SiO2 (space group P3121), α-quartz-type, under isotropic tensile stress; DFT (r2SCAN) (remark: not checked against measurements; the structure may change to another form before the highest stress); ideal strength normalized by the triaxial modulus 3B 0.279